First-principles data

Calculations on Ta_Ti in rutile (O2Ti) (charge 0, spin 1/2, about C2v symmetry, nucleus: Ti with 6 O at 2.00 to 2.03 Å, with the most spin) with HSE06 (remark: hardly checked against measurements for such a metal; the defect's images may have set the spin's place; much of the isotropic part may be the PAW potential's error; the orbital term is left out, and may be large) yield a principal ⁴⁷Ti hyperfine value (smallest in size) of 10.2 MHz, a principal ⁴⁷Ti hyperfine value (middle in size) of 21.4 MHz, a principal ⁴⁷Ti hyperfine value (largest in size) of 54.9 MHz and a core-polarization part of the isotropic ⁴⁷Ti hyperfine coupling of 47.1 MHz.
Calculations on the V_Mg–Ti_Mg center in B1 MgO (charge +2, spin 1, about C2v symmetry, nucleus: Ti with 6 O at 1.88 to 2.10 Å, part of the defect, 4.58 Å from the atom with the most spin) with HSE06 (remark: transition-metal guests' couplings missed their lab check; HSE06, which gave the structure, may spread the hole too far) yield a principal ⁴⁷Ti hyperfine value (smallest in size) of -0.02 MHz, a principal ⁴⁷Ti hyperfine value (middle in size) of -0.02 MHz, a principal ⁴⁷Ti hyperfine value (largest in size) of -0.11 MHz and a core-polarization part of the isotropic ⁴⁷Ti hyperfine coupling of -0.05 MHz.